Computed values

## first intermediate in the aqueous cleavage of the Si-O bond of Si(OH)F2-OSiH3 (a cluster model of SiO2) by HO2⁻ (keeping its O-O bond), 3 further explicit waters, etchant at 1 mol/L, associative path; at this point: adduct
B3LYP-D4/C-PCM results
Si(central)–O(leaving) bond length: 1.682 angstrom

## reaction H₂O + Si(OH)₃(N(SiH₃)₂) → Si(OH)₄ + SiH₃(NHSiH₃) in aqueous solution, solutes in molecular (undissociated) form, 1 M in pure water, implicit solvation only
LC-ωPBE-D3(BJ)/SMD//B3LYP-D4 results
remark: checked against only a few measurements
Gibbs free energy of reaction at 25 °C: -34.2 kJ mol⁻¹

## the gas-phase reaction ZnH(NEt2) → Zn + HNEt2
CCSD(T)//PBE0-D3(BJ) results
remark: not checked against measurements
one-step enthalpy of the transition state relative to the reactants at 298 K: 241.7 kJ mol⁻¹

## isolated Co⁰–Pt⁰ atom pair, energetically most favorable electronic state identified
scalar-relativistic r2SCAN results
HOMO level at 0.35 Å separation: -4.75 eV
HOMO level at 0.4 Å separation: -5.28 eV
HOMO level at 0.45 Å separation: -5.29 eV
HOMO level at 0.5 Å separation: -5.20 eV
HOMO level at 0.6 Å separation: -4.77 eV
HOMO level at 0.7 Å separation: -4.70 eV

## reaction Al(CH3CH(CH2)CH3)3Cl* + Cu* → Al(CH3CH(CH2)CH3)2Cl* + Cu(CH3CH(CH2)CH3)* on Al-terminated θ-CuAl2(001)
r2SCAN+rVV10//rev-vdW-DF2 results
remark: this method puts whole depositions too far uphill; the surface itself rearranges
ΔE_rxn (species adsorbed separately): -0.30 eV

## adsorbate-free monoclinic ZrO₂(1̄11), etch step CH2F2(g) → CH2F (on 1 O) + F (on 1 Zr) (CH2F2 breaking its C-F bond), lateral cell size: 1.33 nm²
r2SCAN+rVV10 results
pre-reaction highest occupied energy level of the slab with respect to vacuum: -6.88 eV
vacuum-referenced lowest unoccupied eigenvalue of the slab prior to the step: -2.72 eV
outward dipole moment of the cell at the TS relative to the unreacted surface: 0.10 e Å

## bare Cu(111), surface Cu atom (bonded to H and 9 Cu, and to Si of the adsorbate; 0.1 Å above the adsorbate-free surface's top heavy atom; one of 2 alike) beside intact adsorbed SiH2Cl2, coverage 1.14 per nm²
r2SCAN+rVV10 results
Cu–H bond length: 1.61 angstrom
smallest bonded Cu–Cu distance: 2.49 angstrom
largest bond length d(Cu–Cu): 2.60 angstrom
distance from surface Cu to the bonded Si atom of the adsorbate: 2.30 angstrom

## a-SiO₂ with OH coverage of 4.1 nm⁻², C atom (in C4H10OSi; bonded to 3 H and O) of the adsorbed product of the step O-H* + O-Si(nPr)(OMe)2* → (O)2Si(nPr)(OMe)* + MeOH (earlier: Si(nPr)(OMe)3 binds at O-H and loses OMe as MeOH), surface coverage 0.69 nm⁻²
r2SCAN on r2SCAN+rVV10 geometries results
remark: one small patch, and a learned potential made the glass; the surface is metastable, as it has a lower form; the product may have lower forms
initial-state Bader charge of C (no core hole): 0.47 e
QTAIM charge of C in the presence of the core hole, including the hole's charge: -0.59 e
increase in the adsorbate's Bader electron population with the core hole (an overestimate of the charge transfer): 0.09